Compound & Symmetry & Case & Theory & Result \\
\hline
rhombohedral BaCa$_{2}$Zn$_{2}$In$_{2}$ & #166 & - & r2SCAN+SOC & DOS within ~0.4 eV of E$_{F}$ 0.433 states/eV per atom \\
InSb$_{2}$Se & - & 2D sheet, two layers, turned 180°, Sb over Se & HSE06+D3(BJ) & calculated band gap 0.0 eV \\